Simulation summary

compound, symmetry, functional, result
Ba2Pt2Ga, C2/c, r2SCAN meta-GGA, C11 84.3 GPa; C12 45.1 GPa; C13 50.0 GPa; C22 89.8 GPa; C23 46.9 GPa; C33 95.4 GPa
C14H6CaCuN2O8, P21/c, r2SCAN+rVV10, formation energy per atom -0.65 eV atom⁻¹
tetragonal Ga2 Ta2 Zr1, "P4/mbm, no. 127", r2SCAN meta-GGA, imaginary part of the interband dielectric function at 3 eV 15; imaginary part of the interband dielectric function at 5 eV 10
RbCdCl2F, P4/mmm, r2SCAN+rVV10, mean atomic volume 23.9 Å³ per atom
monoclinic Cu1 La2 Pt2, "C2/m, no. 12", r2SCAN meta-GGA, calculated band-gap energy 0.00 eV
AgPbSF, P4/nmm, r2SCAN meta-GGA, energy separation between the two highest valence bands 0.53 eV
NaVO2F2, P21, r2SCAN meta-GGA, n-type DOS effective mass 12 mₑ; conduction band effective density of states Nc at 300 K 1e+21 per cm³; energy of the next conduction band above the lowest one 0.00 eV; hole effective mass 2.2 mₑ; hole density-of-states effective mass 8.8 mₑ; effective density of states in the valence band at 300 K 6.5e+20 per cm³
orthorhombic Al4 Au5 Cu1, "Immm, no. 71", r2SCAN meta-GGA, mean atoms-in-molecules (AIM) charge on Cu -0.57 e; mean atoms-in-molecules (AIM) charge on Au -1.36 e; mean atoms-in-molecules (AIM) charge on Al 1.85 e
tetragonal Fe1 Mo1 V4, "P4/mmm, no. 123", r2SCAN meta-GGA, net magnetization 0.00 μB per atom
triclinic Li1 O2 Ti1, "P-1, no. 2", r2SCAN+U, depth of the other spin channel's band edge below the valence band maximum 0.13 eV; opposite-spin conduction band edge above the CBM 0.03 eV
orthorhombic Ba5 Sr1 Zn6, "Cmmm, no. 65", r2SCAN meta-GGA, C11 46.6 GPa; C12 9.9 GPa; C13 14.3 GPa; C22 46.3 GPa; C23 14.5 GPa; C33 41.1 GPa
TiHSeBr, R3m, HSE06 hybrid DFT, calculated smallest valence-to-conduction band separation at the same k-point 2.16 eV; calculated E_gap with SO coupling 1.71 eV